r2SCAN predicts that Pt<sub>5</sub>Ti<sub>2</sub>V (Ibam) has a total DOS at the Fermi energy calculated with SOC of 0.68 per eV per atom and a SOC-corrected cohesive energy of 5.83 eV atom⁻¹.

r2SCAN predicts that Al<sub>3</sub>Hf<sub>2</sub>W (R-3m) has a total DOS at the Fermi energy calculated with SOC of 0.57 per eV per atom and a SOC-corrected cohesive energy of 5.47 eV atom⁻¹.

r2SCAN predicts that Au<sub>2</sub>CoLa<sub>5</sub> (Pbam) has a total DOS at the Fermi energy calculated with SOC of 1.05 per eV per atom.

r2SCAN predicts that Ba6PtAgAu2 (R3) has a total DOS at the Fermi energy calculated with SOC of 0.65 per eV per atom.

r2SCAN predicts that Ni<sub>5</sub>Rh<sub>2</sub>W (C2/m) has a total DOS at the Fermi energy calculated with SOC of 0.95 per eV per atom and a SOC-corrected cohesive energy of 5.13 eV atom⁻¹.

r2SCAN gives AuGaMg<sub>2</sub> (P4/mmm) a total DOS at the Fermi energy calculated with SOC of 0.29 per eV per atom.

r2SCAN gives GaO<sub>2</sub>Sn (R-3m) a total DOS at the Fermi energy calculated with SOC of 0.10 per eV per atom.

r2SCAN gives Ba3Mg3Sn8 (Immm) a total DOS at the Fermi energy calculated with SOC of 0.36 per eV per atom.

r2SCAN gives GdY3Au4 (Pm) a total DOS at the Fermi energy calculated with SOC of 0.65 per eV per atom.

r2SCAN predicts that AlAuSn (P4/nmm) has a total DOS at the Fermi energy calculated with SOC of 0.30 per eV per atom.

r2SCAN gives PdSn<sub>3</sub>Sr<sub>2</sub> (Cm) a total DOS at the Fermi energy calculated with SOC of 0.27 per eV per atom.

r2SCAN gives Mn<sub>3</sub>NiTa<sub>2</sub> (R-3m) a total DOS at the Fermi energy calculated with SOC of 0.89 per eV per atom and a SOC-corrected cohesive energy of 5.01 eV atom⁻¹.

r2SCAN predicts that Ag<sub>2</sub>Mg<sub>8</sub>Sn (Imm2) has a total DOS at the Fermi energy calculated with SOC of 0.31 per eV per atom.

r2SCAN gives CrIrNbTi (F-43m) a total DOS at the Fermi energy calculated with SOC of 0.25 per eV per atom and a SOC-corrected cohesive energy of 5.65 eV atom⁻¹.

r2SCAN predicts that CoIr<sub>2</sub>Rh (I-4m2) has a total DOS at the Fermi energy calculated with SOC of 0.93 per eV per atom and a SOC-corrected cohesive energy of 5.67 eV atom⁻¹.

r2SCAN gives HfMn<sub>5</sub>Ta<sub>4</sub> (P4/mmm) a total DOS at the Fermi energy calculated with SOC of 0.42 per eV per atom and a SOC-corrected cohesive energy of 5.33 eV atom⁻¹.

r2SCAN gives Co3InSnS2 (R-3m) a total DOS at the Fermi energy calculated with SOC of 0.13 per eV per atom.

r2SCAN gives Ni6Cu5Sb (P2/m) a total DOS at the Fermi energy calculated with SOC of 0.50 per eV per atom.

r2SCAN gives HfOZr<sub>3</sub> (Pm-3m) a total DOS at the Fermi energy calculated with SOC of 0.69 per eV per atom and a SOC-corrected cohesive energy of 6.31 eV atom⁻¹.

r2SCAN gives La2Rh2Au (Cmmm) a total DOS at the Fermi energy calculated with SOC of 0.61 per eV per atom.

r2SCAN gives C15 Fe<sub>2</sub>Np (Fd-3m) a total DOS at the Fermi energy calculated with SOC of 1.17 per eV per atom.

r2SCAN predicts that Ca<sub>3</sub>Ga<sub>3</sub>PdSn<sub>2</sub> (P-62m) has a total DOS at the Fermi energy calculated with SOC of 0.30 per eV per atom.

r2SCAN predicts that NPtSc<sub>3</sub> (Pm-3m) has a total DOS at the Fermi energy calculated with SOC of 0.61 per eV per atom and a SOC-corrected cohesive energy of 5.80 eV atom⁻¹.

r2SCAN predicts that HfCrSi (Pnma) has a total DOS at the Fermi energy calculated with SOC of 0.53 per eV per atom and a SOC-corrected cohesive energy of 5.32 eV atom⁻¹.